Calculated properties

formula	symmetry	method	result
orthorhombic RbNa(NH$_{2}$)$_{2}$	Pnma	r2SCAN+rVV10 shifted to the HSE06 gap	long-wavelength refractive index 1.62; clamped-ion dielectric permittivity ε(∞) 2.61; RI at 589 nm 1.64; long-wavelength birefringence 0.010; birefringence at a wavelength of 589 nm 0.014; V$_{d}$ 29
monoclinic Na$_{3}$PrAc$_{2}$Te$_{6}$	C2/m	r2SCAN+rVV10	electron effective mass along b 0.40 mₑ; electron effective mass m$_{e}$* at 17° from the (001) normal 0.46 mₑ; m$_{e}$* (17° from [100]) 0.57 mₑ